{"formula": "Al2O3 layer on the (0001) surface of Al0.25Ga0.75N", "case": "N vacancy (charge +1; 4.0 Å into the Al0.25Ga0.75N from the interface at the Ga face (0001) of Al0.25Ga0.75N; nearest its centre are Ga at 1.9 Å, Al at 2.0 Å and Ga at 2.0 Å) in a stack", "xc": "PBEsol on HSE06 geometries", "remark": "atoms' shifts narrowly missed their lab check; one small model of the interface; the glass has partly ordered", "defect-induced initial-state Ga 2p core-level shift for one atom 1.9 Å from the defect center [eV]": 0.80, "defect-induced initial-state Al 2p core-level shift for one atom 2.0 Å from the defect center [eV]": 1.05, "defect-induced initial-state Ga 2p core-level shift for one atom 2.0 Å from the defect center [eV]": 0.86, "defect-induced initial-state Al 2p core-level shift for one atom 2.1 Å from the defect center [eV]": 1.03, "mean initial-state N 1s core-electron binding energy shift (ΔCEBE) induced by the defect on 4 atoms lying 3.1 Å from its centre, the lower in value of 2 classes at that radius [eV]": 0.50, "defect-induced ΔEB(N 1s) (initial state, averaged over 2 atoms 3.1 Å from the defect center, higher of 2 distinct values there) [eV]": 0.57}
{"formula": "SiO2/GaN (polar faces)", "case": "Ga dangling bond (backed by three N) (charge +1; 1.1 Å into the GaN from the interface at the Ga face (0001) of GaN; nearest its centre are Ga at 0.0 Å, N at 1.9 Å and N at 1.9 Å) in a stack", "xc": "PBEsol on HSE06 geometries", "remark": "atoms' shifts narrowly missed their lab check; one small model of the interface", "defect-induced initial-state Ga 2p core-level shift for one atom 0.0 Å from the defect center [eV]": 1.79, "initial-state N 1s core-level shift (CLS) in binding energy due to the defect for a single atom at 1.9 Å from its centre (lower in value of 2 inequivalent sites there) [eV]": 0.89, "defect-induced ΔEB(N 1s) (initial state, averaged over 2 atoms 1.9 Å from the defect center, higher of 2 distinct values there) [eV]": 0.97, "defect-induced initial-state N 1s core-level shift for one atom 2.9 Å from the defect center [eV]": 0.60, "mean initial-state Ga 2p core-level shift (CLS) in binding energy due to the defect for 2 atoms at 2.9 Å from its centre [eV]": 0.62, "defect-induced initial-state Ga 2p core-level shift for one atom 3.0 Å from the defect center [eV]": 0.63}
{"formula": "pseudomorphic Al0.25Ga0.75As on GaAs(001)", "case": "Ga on As's site (charge -1; spin moment 1 μB; 4.9 Å into the Al0.25Ga0.75As from the interface; nearest its centre are Ga at 0.0 Å, Ga at 2.4 Å and Al at 2.4 Å) in a stack", "xc": "PBEsol on HSE06 geometries", "remark": "atoms' shifts narrowly missed their lab check; one small model of the interface; the alloy is an ordered stand-in; not converged with the cell's size", "defect-induced initial-state Ga 2p core-level shift for one atom 2.4 Å from the defect center [eV]": -0.73, "defect-induced initial-state Al 2p core-level shift for one atom 2.4 Å from the defect center [eV]": -0.86, "mean initial-state Ga 2p core-level shift (CLS) in binding energy due to the defect for 2 atoms at 2.5 Å from its centre [eV]": -0.48, "defect-induced initial-state As 3d core-level shift for one atom 3.9 Å from the defect center [eV]": -0.11, "mean initial-state As 3d core-electron binding energy shift (ΔCEBE) induced by the defect on 5 atoms lying 4.0 Å from its centre, the lower in value of 2 classes at that radius [eV]": -0.26, "initial-state As 3d core-level shift (CLS) in binding energy due to the defect for a single atom at 4.0 Å from its centre (higher in value of 2 inequivalent sites there) [eV]": -0.11}